gas-phase reaction Si(tBu)4 → SiH(tBu)3 + Me2C=CH2 / ωB97M-V//PBE0-D3(BJ) (remark: not checked against measurements) / reaction enthalpy at 298 K 55.1 kJ/mol / Gibbs free energy of reaction at 298 K and 1 bar -13 kJ/mol / Gibbs free energy of reaction at 500 K and 1 bar -57 kJ/mol / Gibbs free energy of reaction at 700 K and 1 bar -100 kJ/mol